First-principles data

At the r2SCAN+rVV10 level, CsPd<sub>3</sub>Bi<sub>3</sub> (P6<sub>3</sub>/m, hexagonal) shows an atomic volume of 30.0 Å3/atom.

According to r2SCAN+rVV10, TeO<sub>2</sub> (P2<sub>1</sub>2<sub>1</sub>2<sub>1</sub>, orthorhombic) has a formation energy per atom of -1.12 eV atom⁻¹. Experiment gives TeO2 (P41212) a formation enthalpy of -77.3 kcal/mol (298 K).

According to r2SCAN, YRh<sub>2</sub>B<sub>2</sub>C (I4/mmm, tetragonal) has a formation energy per atom of -0.67 eV atom⁻¹.

According to r2SCAN, static, by perturbation theory, GaPO4 (C2221) has a powder-averaged static SHG coefficient of 0.58 pm/V and a largest static nonlinear optical coefficient d for parallel polarisations of 0.79 pm/V.

At the r2SCAN level, Nb<sub>4</sub>C<sub>3</sub>S (P3m1, trigonal) shows a formation energy per atom of -0.78 eV atom⁻¹.

According to r2SCAN, CaY<sub>2</sub>O<sub>4</sub> (Fd-3m, cubic) has a formation energy per atom of -3.63 eV atom⁻¹.

At the PBEsol, at 300 K with vibrations level, Ni<sub>3</sub>HgN (Pm-3m, cubic) shows a vibrationally corrected PBEsol equilibrium volume at 300 K of 11.23 Å3/atom.

According to r2SCAN, Y<sub>4</sub>Pt<sub>3</sub>Si (Pmn2<sub>1</sub>, orthorhombic) has a formation energy per atom of -1.22 eV atom⁻¹.

At the r2SCAN+rVV10 level, Nb6RhPd (Pm-3) shows a mean absorption cross section per unit volume of a small sphere in water at wavelengths from 700 to 1350 nm of 2.7 μm² per μm³ and a mean absorption cross section per unit volume of a small sphere in water at wavelengths from 400 to 700 nm of 9.4 μm² per μm³.

At the r2SCAN+rVV10 level, LiSnS<sub>2</sub> (R-3m, rhombohedral) shows a volumetric mass density of 4.12 g cm⁻³, a decomposition energy ΔE<sub>d</sub> (compound minus competing phases) of 86 meV/atom, a cohesive energy (E<sub>coh</sub>) of 3.66 eV atom⁻¹ and a total DOS at the Fermi energy of 0.34 per eV per atom.

At the PBEsol level, LiIrPtAl (F-43m) shows an atomic volume of 12.8 Å3/atom.

At the r2SCAN level, MgHg<sub>2</sub>ZnS<sub>4</sub> (I-42m, tetragonal) shows an optical permittivity ε<sub>opt</sub> of 6.28, a min. optical phonon freq. (Γ point) of 34 cm^-1 and a max. Gamma-point phonon frequency (incl. LO/TO splitting) of 362 cm^-1.

According to HSE06, of the electrons alone, at long wavelengths, K2(ClF4)(HF2) (P4/mbm) has a refractive index anisotropy (Δn) of 0.042 and a refr. index of 1.416.

At the r2SCAN level, ScPd<sub>5</sub>H<sub>2</sub> (Cmmm, orthorhombic) shows an atomic volume of 12.2 Å3/atom.

At the r2SCAN level, TlBa<sub>2</sub>VO<sub>6</sub> (Fm-3m, cubic) shows an ion-clamped dielectric constant (r²SCAN) of 6.35.

According to r2SCAN, Pt<sub>2</sub>CuIn (I4/mmm, tetragonal) has a volumetric mass density of 15.31 g cm⁻³, a decomposition energy ΔE<sub>d</sub> (compound minus competing phases) of -13 meV/atom, a cohesive energy (E<sub>coh</sub>) of 4.85 eV atom⁻¹ and a total DOS at the Fermi energy of 0.27 per eV per atom.

According to r2SCAN+rVV10, H<sub>2</sub>OF<sub>3</sub> (P2, monoclinic) has a volumetric mass density of 2.03 g cm⁻³, a decomposition energy ΔE<sub>d</sub> (compound minus competing phases) of 35 meV/atom and a cohesive energy (E<sub>coh</sub>) of 2.82 eV atom⁻¹.

According to at 0 K, r2SCAN, K<sub>2</sub>TeSe<sub>2</sub> (Cmc2<sub>1</sub>, orthorhombic) has a maximum clamped Pockels coefficient r^S of 60.04 pm/V, a constant-strain EO figure of merit n³r in the most favorable direction of 1519.5 pm/V and a highest ratio of constant-strain n³r to relative permittivity along the field of 106.93 pm/V.

At the r2SCAN+rVV10 level, LaBiSe (I4/mmm) shows an atomic volume of 29.4 Å3/atom.

At the HSE06 level, BaPbZr<sub>2</sub>O<sub>6</sub> (R3, rhombohedral) shows an atomic volume of 14.7 Å3/atom.

According to r2SCAN, K<sub>3</sub>PtGe<sub>4</sub> (Pmmn, orthorhombic) has a volumetric mass density of 4.24 g cm⁻³, a decomposition energy ΔE<sub>d</sub> (compound minus competing phases) of 24 meV/atom, a cohesive energy (E<sub>coh</sub>) of 3.29 eV atom⁻¹ and a total DOS at the Fermi energy of 0.18 per eV per atom.

According to r2SCAN+rVV10, BaCuF4 (Cmc21) has a bulk elastic modulus of 65 GPa.

At the r2SCAN level, LiZrNSe (Pmmn, orthorhombic) shows an optical permittivity ε<sub>opt</sub> of 6.93.

At the r2SCAN level, Li<sub>3</sub>IrPd<sub>2</sub> (P-6m2, hexagonal) shows an atomic volume of 13.5 Å3/atom.